Calculated properties

monoclinic (P21/c) ZrO2 with Y on 3.12% and Sc on 3.12% of cation sites and compensating vacancies on 1.56% of O sites (fully relaxed Zr30YScO63 supercell, one special quasi-random structure) was studied in r2SCAN+rVV10, where its effective CN of Y equals 6.7, its mean bond distance of Y to its bonded neighbours equals 2.255 Å, its effective CN of Zr equals 6.7, its mean bond distance of Zr to its bonded neighbours equals 2.140 Å, its effective CN of Sc equals 5.9 and its mean bond distance of Sc to its bonded neighbours equals 2.113 Å.